DFT results

Task: estimate the LDA result for monoclinic Al2Se5 in No. 12 (-1% uniaxial strain along [010]) (remark: without LO-TO splitting).
Answer: highest phonon wavenumber at q = 0 (without LO–TO splitting) 450 cm⁻¹